## alpha-quartz silicon(IV) oxide, vacant Si site (Va_Si), charge -3, spin 1/2, about C1 symmetry, nucleus: Si with 4 O at 1.57 to 1.66 Å, 3.75 Å from the atom with the most spin
r2SCAN on HSE06 geometries results
remark: HSE06, which gave the structure, may spread the hole too far
net spin on the atom (in its Voronoi cell): 0.013 electrons

## diamond cubic Si (space group Fd-3m), vacancy of Si next to interstitial F, charge -1, spin 1, about C3v symmetry, nucleus: Si with 3 Si at 2.33 to 2.36 Å, with the most spin, mean of 3 alike
HSE06 hybrid DFT results
net spin on the atom (in its Voronoi cell): 0.379 electrons
net s spin on the atom (in its PAW sphere): 0.053 electrons
net p spin on the atom (in its PAW sphere): 0.123 electrons

## 4H-carborundum, O–C complex (O_i–C_i), 4H polytype, charge -1, spin 1/2, about Cs symmetry, nucleus: Si with 4 C at 1.82 to 1.93 Å and 1 O at 1.93 Å, 1.82 Å from the atom with the most spin
DD-PBE0 on HSE06 geometries results
net spin on the atom (in its Voronoi cell): 0.025 electrons

## monoclinic hafnium(IV) oxide, Hf self-interstitial (Hf_i), charge +1, spin 1/2, about C1 symmetry, nucleus: Hf with 7 O at 2.11 to 2.26 Å and 1 Hf at 2.72 Å, 2.72 Å from the atom with the most spin
PBEsol on HSE06 geometries results
net spin on the atom (in its Voronoi cell): 0.208 electrons